Rb6MnCl8 (Fm-3m)
functional: r2SCAN+U+rVV10
magnetisation: 0.11 T